Within r2SCAN ΔSCF on r2SCAN+rVV10 geometries, a surface Ir atom (bonded to H and 9 Ir; level with the adsorbate-free surface's top heavy atom; one of 3 alike) beside the adsorbed product of the step OMe* → H2C=O* + H* (earlier: OMe is adsorbed alone) on adsorbate-free Ir(111) (coverage 0.98 per nm²) (remark: the product may have lower forms) is found to have a core-level Ir 4f7/2 binding energy (from the Fermi level, calibrated to one measured line) of 60.35 eV, a core-level Ir 4f7/2 binding-energy shift (relative to the substrate's own line) of -0.46 eV, an initial-state part of the Ir 4f7/2 shift (relative to the substrate's own line) of -0.47 eV and a final-state (screening) part of the Ir 4f7/2 shift (relative to the substrate's own line) of 0.01 eV.